First-principles data

When an ordered alloy with Sc on 1 of 16 Mo sites in Mo [Im-3m] (neutral Mo15Sc cell of symmetry Pm-3m, in tension along [100], other stresses relaxed) is calculated with DFT-r2SCAN, the bond length d of the most stretched Mo–Mo pair at a tensile strain of 0% is 3.203 Å, the bond length d of the most stretched Mo–Mo pair at a tensile strain of 1% is 3.239 Å, the bond length d of the most stretched Mo–Mo pair at a tensile strain of 2.5% is 3.292 Å, the bond length d of the most stretched Mo–Mo pair at a tensile strain of 5% is 3.382 Å, the bond length d of the most stretched Mo–Mo pair at a tensile strain of 7.5% is 3.475 Å and the bond length d of the most stretched Mo–Mo pair at a tensile strain of 10% is 3.568 Å.